We ran r2SCAN on the scandium hafnium nitride ScHf2N2 (space group Immm) and found that its net moment is 0.00 μB per atom.
In the lab, YOF (rhombohedral, R-3m) shows a density of 5.23 g/cm³ (powder, X-ray density, X-ray diffraction). When yttrium oxide fluoride (space group C2/c) is calculated with r2SCAN, the density is 5.09 g/cm³, the energy above competing phases is 35 meV/atom and the cohesive energy is 6.77 eV/atom.
When tetragonal strontium nickel tungstate is calculated with Meep, on r²SCAN+U with the gap of HSE06, the wire grid's extinction ratio at 193 nm is 20.6 dB and the wire grid's transmittance at 193 nm is 27 %.
We ran r2SCAN on the strontium calcium nickel hydride SrCaNi2H6 (space group Fm-3m) and found that its volume is 9.2 Å³ per atom.
When the thallium neodymium sulfide TlNdS2 (space group R-3m) (carriers: electrons) is calculated with PBEsol, with HSE06's band energies, the electrons' density-of-states mass on HSE06's bands is 2.76 mₑ and the valley factor of the electrons is 3.9.
When Re3Si4Te3 (space group Im-3m) is calculated with HSEsol, the electronic permittivity is 18.84, the lowest optical vibration at Γ is 108 cm⁻¹ and the highest vibration at Γ, with the longitudinal shift is 391 cm⁻¹.
We ran Boltzmann equation in PET-MAD, on a structure that the potential relaxed and DFT didn't on the sodium cadmium chloride NaCdCl3 (space group Pnma) (temperature: 300) and found that its mean width of the phonons, as a share of their frequency, at 300 K by the Boltzmann equation in a learned potential is 18.80 %.
We ran r2SCAN on the cesium potassium rhenium nitride Cs3KRe2N6 (space group Aem2) and found that its volume is 23.1 Å³ per atom.